Simulation summary

Compound  Symmetry  System  Functional  Computed direct gap Eg,dir [eV]  lab value
CsCaLaI6  P312  -  HSE06  4.674  -
Cs₂AuBr  R3m, no. 160  -  GGA-PBEsol  3.038  -
RbInC₂O₆  R-3, no. 148  -  optB86b-vdW  3.920  -
4H-SiC  P63mc  +0.8% uniaxial strain along [11-20]  ωB97X  9.559  unstrained SiC (3C, F-43m): smallest direct gap = 6.0 eV (298 K)